With transition-state theory on RPBE with r²SCAN+rVV10's prefactor, we obtain for an isolated Ir adatom at the B-type step (triangular microfacet) on Os(0001) (remark: the same calculation in r2SCAN+rVV10 missed its lab check on barriers) a single-path rate of adatom descent at the step via the hopping mechanism at 25 °C of 4.2e+07 s⁻¹, a single-path rate of adatom descent at the step via the hopping mechanism at 100 °C of 3.4e+08 s⁻¹, a single-path rate of adatom descent at the step via the hopping mechanism at 250 °C of 3.6e+09 s⁻¹ and a single-path rate of adatom descent at the step via the hopping mechanism at 400 °C of 1.3e+10 s⁻¹.

Calculations on gaseous Hf(MeCp) (name: (methylcyclopentadienyl)hafnium) with binary-encounter-Bethe (BEB) theory on Hartree-Fock orbitals with an ωB97M-V threshold (remark: not checked against measurements; its ionization threshold is unsure) yield an electron-impact ionization rate constant (Maxwellian EEDF, Te = 2 eV) of 4.2e-15 m³/s and an electron-impact ionization rate constant (Maxwellian EEDF, Te = 3 eV) of 1.6e-14 m³/s.

With r²SCAN+rVV10, we obtain for GaN:Zn,Hf (8.33 and 8.33 cat%, respectively), layered hexagonal structure with the layers fixed flat (Ga40Zn4Hf4N48 SQS supercell, one configuration, coherent with wurtzite (0001) at +2% biaxial strain) (remark: not checked against measurements) a lattice constant a of 3.284 Å and a c of 4.839 Å.

Calculations on an O atom (bonded to 2 In, 1 Ga and 1 Zn; 3.66 Å from the defect) at interstitial H (charge -1; as H on metal; nearest metals Zn at 1.7 Å, Zn at 1.9 Å, Zn at 2.5 Å, Zn at 2.8 Å and Zn at 3.1 Å) in non-crystalline In–Ga–Zn oxide with [In]:[Ga]:[Zn] = 2:1:3 with HSE06 on r²SCAN geometries (remark: such values missed their lab check; a learned potential made the glass; usually not the lowest form at this charge; includes a lasting rearrangement of the glass) yield an electric quadrupole coupling constant C_Q of the O-17 nucleus of -1.69 MHz.